Simulation summary

| Formula | System | Method | Remark | Result |
|---|---|---|---|---|
| NO overlayer on Al-terminated D023-ZrAl3(110) | lateral cell area: 1.47 nm² | optB88-vdW//rev-vdW-DF2 | not checked against measurements; the surface itself rearranges | integral adsorption energy per adsorbate at 8.2 nm⁻² (negative if bound) -2.69 eV |
| CH3-covered Ir(100) | lateral cell area: 1.19 nm² | RPBE//rev-vdW-DF2 | a forced packing, past saturation | integral adsorption energy per adsorbate at 10.9 nm⁻² (negative if bound) -1.20 eV; integral adsorption energy per adsorbate at 11.8 nm⁻² (negative if bound) -0.98 eV |